Calculated properties

ZnAg3 (Imm2, no. 44)
functional: PBE+D3(BJ)
remark: doubtful: it includes the strain energy of another functional's geometry
mixing energy relative to Zn and Ag in the P63/mmc structure: -32.27 meV per atom

Zn3Ag (Imm2, no. 44)
functional: PET-MAD-S 1.6 (machine-learned potential)
remark: doubtful: the cell and its end members may not have kept one structure
mixing energy relative to Zn and Ag in the P63/mmc structure: -50.10 meV per atom